| Formula | Symmetry | System | Method | Remark | Result |
|---|---|---|---|---|---|
| C₂As₂F₁₂N₂Te₄ | P2₁/c | P = 2 GPa | r2SCAN+rVV10 | doubtful | reciprocal of the direction-averaged inverse hole effective mass 2.695 m0 |
| BaGaBO₄ | Pnma | in the unit cell of PbGaBO₄ | GGA-PBEsol | doubtful | reciprocal of the direction-averaged inverse hole effective mass 2.329 m0 |
| ordered Hf₀.₈Zr₀.₂S₂ | C2/m | shear strain of +3% between the [010] and [001] directions | r2SCAN+D3(BJ) | - | reciprocal of the direction-averaged inverse hole effective mass 0.790 m0; E_strained − E_unstrained 3.448 meV atom⁻¹; σ_shear 1.653 GPa |
| Zn₃STe₂ | P3m1 | - | r²SCAN | - | reciprocal of the direction-averaged inverse hole effective mass 0.313 m0 |